Simulation summary

| Crystal | Space group | System | Functional | Result |
|---|---|---|---|---|
| La2MnRu3As4 | P-4m2, no. 115 | - | DFT-PBEsol | density of states N(E) averaged over approximately EF ± 0.2 eV 0.758 states/eV per atom; spin polarization around the Fermi energy -13.68 %; highest spin magnetic moment among all atomic sites 2.762 Bohr magnetons |
| C11b molybdenum digermanide | - | -1.5% uniaxial strain parallel to [100] | vdW-DF-cx | density of states N(E) averaged over approximately EF ± 0.2 eV 0.260 states/eV per atom; mean carrier speed at the Fermi energy 3.963 10⁵ m/s; E_strain 2.895 meV/atom; uniaxial tensile stress (negative in compression) -4.072 GPa |
| AuCd-type NbPt | - | - | r2SCAN-L | density of states N(E) averaged over approximately EF ± 0.2 eV 0.865 states/eV per atom; mean carrier speed at the Fermi energy 4.141 10⁵ m/s |
| TaNi6As | P4/mmm, no. 123 | - | DFT-HSE06 | density of states N(E) averaged over approximately EF ± 0.2 eV 0.460 states/eV per atom |
| ZrPd7 | Fm-3m, no. 225 | at 3 gigapascals | LAK | density of states N(E) averaged over approximately EF ± 0.2 eV 0.674 states/eV per atom |
| La3PtGa5 | P-62m | - | MVS | density of states N(E) averaged over approximately EF ± 0.2 eV 0.373 states/eV per atom |
| SrIr3In2 | P6/mmm, no. 191 | - | DFT-HSE06 | density of states N(E) averaged over approximately EF ± 0.2 eV 0.470 states/eV per atom |
| Hf2Cu2SnSiAs2 | P-4m2, no. 115 | - | HISS | density of states N(E) averaged over approximately EF ± 0.2 eV 0.101 states/eV per atom |